Calculated properties

compound & method & remark & result \\
\hline
vacancy of Zr in free-standing monolayer ZrNCl (β) & r2SCAN+rVV10 & not checked against measurements & q = 0 formation energy w.r.t. hcp Zr 10.77 eV \\
rhenium occupying one molybdenum site in a single layer of 2H-MoS$_2$ in vacuum with both in-plane lattice constants expanded by 4% & r2SCAN+rVV10 & depends on the cell's size; a lower bound, as the guest's own compounds aren't counted; not checked against measurements & defect formation energy in the neutral charge state, Mo-rich limit, hcp Re reference 1.65 eV; defect formation energy in the neutral charge state, S-rich limit, hcp Re reference -0.98 eV \\
free-standing 2H-WS$_2$ monolayer containing Fe_W beside V_S & r2SCAN+rVV10 & not checked against measurements & formation energy when neutral (from bcc Fe, bcc W and α-S) 5.11 eV \\
titanium adatom on free-standing single-layer 1T-PtS$_2$ & r2SCAN+rVV10 & the same atoms are lower as another defect; not checked against measurements & q = 0 formation energy w.r.t. hcp Ti -0.12 eV \\
Y_Se defect in a free-standing 1T-PtSe$_2$ monolayer & rev-vdW-DF2 & depends on the cell's size; the same atoms are lower as another defect; not checked against measurements & formation energy when neutral (from hcp Y and solid Se) -0.34 eV \\
single Al atom adsorbed on a suspended 2H-MoSe$_2$ monolayer & rev-vdW-DF2 & depends on the cell's size; not checked against measurements & E$_{form}$ (neutral, fcc Al reference) 1.96 eV \\
O_S defect in a free-standing 1T-ZrS$_2$ monolayer & r2SCAN+rVV10 & not checked against measurements & neutral-defect formation energy versus O$_2$(g) and α-S -2.47 eV \\
W on an outer site of N in free-standing monolayer WSi2N4 & r2SCAN+rVV10 & not checked against measurements & formation energy when neutral (from bcc W and N2 gas) 9.11 eV \\
Sb on Ga's site in free-standing monolayer GaTe & hybrid DFT (HSE06) & not checked against measurements & charge-neutral formation energy, solid Sb and solid Ga references 1.98 eV \\
W-substitutional Si in freestanding ML 2H-WSe$_2$ & r2SCAN+rVV10 & a lower bound, as the guest's own compounds aren't counted; not checked against measurements & neutral defect formation energy (W-rich, Si from diamond-structure Si) 3.48 eV; neutral defect formation energy (Se-rich, Si from diamond-structure Si) 1.86 eV \\
hydrogen adatom on free-standing single-layer 1T-HfSe$_2$ & r2SCAN+rVV10 & depends on the cell's size; not checked against measurements & uncharged-defect formation energy (μ from H$_2$ gas) 1.18 eV \\
Mo-substitutional Re in freestanding ML 2H-MoTe$_2$ & r2SCAN+rVV10 & not checked against measurements & defect formation energy in the neutral charge state, with chemical potentials set by hcp Re and bcc Mo 1.50 eV \\